Calculated properties

At the r2SCAN ΔSCF level, a missing oxygen atom paired with substitutional magnesium on the hafnium site (VO–MgHf) in monoclinic hafnium oxide (space group #14) (charge -2, on the O site with 4 Hf at 2.14 to 2.25 Å, atom: Hf with 6 O at 2.07 to 2.22 Å, 2.1 Å from the defect) (remark: such values missed their lab check, which had only other elements; the frozen core may make Hf's shifts 10 to 20% too large) shows a core-level Hf 4f binding-energy shift (relative to the perfect crystal) of -1.19 eV, an initial-state part of the Hf 4f shift (relative to the perfect crystal) of -0.75 eV and a final-state (screening) part of the Hf 4f shift (relative to the perfect crystal) of -0.44 eV.